DFT results

Q: What does DFT-PBE give for hexagonal ordered InGa0.5Al0.5Se3 in P-6m2?
A: The lowest optical-branch frequency at the BZ center (negative for an imaginary mode) is -143.3 1/cm.

Q: What does r2SCAN+rVV10 give for WCl6 in Im-3m?
A: The ΔEf is -1.03 eV per atom.
Experimentally, WCl6 (α1) has a formation enthalpy of -593.71 kJ/mol (298 K).